compound & system & theory & remark & fraction of the CBM probability density in layer 2 from the bottom [%] & fraction of the CBM probability density in layer 3 from the bottom [%] \\
\hline
trilayer MoS$_{2}$/MoS$_{2}$/WS$_{2}$ (AbA/BaB/AbA, bottom layer first) & stacking listed bottom to top, anions in uppercase, layers strained to a common in-plane lattice constant & HSE06 on r²SCAN+rVV10 geometries & not checked against measurements & 100 & 0.00 \\
3-layer stack of H-MoTe2 in AbA CaC AcA stacking & site order: bottom to top, uppercase = anion & r²SCAN+rVV10 & not checked against measurements & 52 & 33 \\
3-layer stack of InSe in AbbA CaaC AccA stacking & site order: bottom to top, uppercase = anion & r²SCAN+rVV10 & not checked against measurements & 39 & 29 \\
3-layer stack of WSi2N4 in AbBcBbA CaAbAaC AcCbCcA stacking & site order: bottom to top, uppercase = anion & r²SCAN+rVV10 & not checked against measurements & 0.00 & 0.00 \\
stack of MoSe2, MoSe2 and WSe2 (bottom to top) in AbA BcB CbC stacking & stacking listed bottom to top, anions in uppercase, layers strained to a common in-plane lattice constant & rev-vdW-DF2 with spin-orbit coupling & not checked against measurements & 47 & 9 \\
stack of α-In2Se3-type Ga2Se3 (fourfold side down), α-In2Se3-type Ga2Se3 (fourfold side down) and α-In2Se3-type Ga2Se3 (fourfold side up) (bottom to top) in AbBcA BcCaB CbAaC stacking & site order: bottom to top, uppercase = anion & rev-vdW-DF2 with spin-orbit coupling & not checked against measurements; rough, as the gap is nearly or fully closed & 12 & 3 \\
AbA/BaB/AbA-stacked 3-layer MoSe$_{2}$ & site order: bottom to top, uppercase = anion & rev-vdW-DF2 with spin-orbit coupling & not checked against measurements & 52 & 24 \\